SrAlGaTe$_4$ (strontium aluminum gallium telluride) [I222, #23] by AM05 (remark: doubtful: it includes the strain energy of another functional's geometry) => energy of mixing from SrAl2Te4 and SrGa2Te4 in the I422 structure 1.317 meV/atom